First-principles data

Q: What does HSE06 give for Zn3Cd2S5 (space group Cm, monoclinic)?
A: The theoretical smallest direct gap is 2.636 eV.

Task: estimate the r²SCAN result for a neutral Cu monovacancy (V_Cu) in Cu3Ti4O12 (space group Im-3, cubic) (periodic cell with 38 atoms).
Answer: density of states within about 0.4 eV of the Fermi level 0.463 states/eV per atom

Q: What does PBEsol give for a Be-for-Zn substitution (Be_Zn) in chalcopyrite zinc germanium arsenide (on 1 of 8 sublattice sites) (remark: doubtful)?
A: The substitution energy is 0.02 eV.

Q: What does r²SCAN give for Pt4Ta3HfSi4 (space group Pm, monoclinic)?
A: The formation energy is -0.85 eV per atom.

Task: estimate the HSE06 result for a Hf-for-Fe substitution (Hf_Fe) in rhombohedral bismuth ferrite (on 1 of 6 sublattice sites) (remark: doubtful: it includes the strain energy of another functional's geometry).
Answer: substitution energy -4.16 eV

Task: estimate the LAK result for a neutral Si monovacancy (V_Si) (site 2 of 3) in AlRh3La2Si4 (space group P-4m2, tetragonal) (periodic cell with 30 atoms) (remark: doubtful: the average over energy may be far from the value at the Fermi level itself, and can even change the other way).
Answer: density of states within about 0.4 eV of the Fermi level 0.512 states/eV per atom

Task: estimate the HSE06 result for an Ag-for-Pd substitution (Ag_Pd) (next to 4 Au and 8 Pd) in CuAu2Pd5 (space group I4/mmm, tetragonal) (on 1 of 20 sublattice sites).
Answer: substitution energy -0.07 eV

Task: estimate the r2SCAN+SOC result for a Te-for-Se substitution (Te_Se) (6-fold site) in Y3MgBa3Se8 (space group R-3m, rhombohedral) (on 1 of 16 sublattice sites) (remark: doubtful: it includes the strain energy of another functional's geometry).
Answer: substitution energy 1.20 eV

Q: What does HSE06 give for Al2GaInO6 (space group C2/c, monoclinic)?
A: The formation energy is -2.38 eV per atom.

Task: estimate the LDA result for TiTa2C3 (space group P-3m1, trigonal).
Answer: density of states within about 0.4 eV of the Fermi level 0.311 states/eV per atom

Task: estimate the BLYP result for an ultrathin sheet of InSb2Se (remark: doubtful).
Answer: work function 5.06 eV

Q: What does PBEsol give for Fe5As (010) (space group Cmmm, orthorhombic) (slab thickness = 11.8 Å)?
A: The work function is 5.14 eV.

Task: estimate the r²SCAN result for AlAg6 (001) (space group C2/m, monoclinic) (slab thickness = 18.8 Å).
Answer: density of states within about 0.2 eV of the Fermi level 0.274 states/eV per atom

Task: estimate the r2SCAN+D3(BJ)-ATM+SOC result for AlAgPdHf (110) (space group F-43m, cubic) (slab thickness = 6.8 Å).
Answer: work function 4.28 eV

Task: estimate the PBEsol result for Cu2CoSiO5 (space group C2/m) (remark: doubtful: the moment doesn't fit the electron count, so bands are partly filled on this k-mesh).
Answer: density of states within about 0.4 eV of the Fermi level 0.485 states/eV per atom, spin polarisation near the Fermi level -43.30 % and largest spin moment on one atom 2.534 μB

Q: What does SOGGA11 give for a Te-for-Sb substitution (Te_Sb) in Ga4NP2Sb (space group Pmm2, orthorhombic) (on 1 of 4 sublattice sites)?
A: The density of states within about 0.4 eV of the Fermi level is 0.171 states/eV per atom.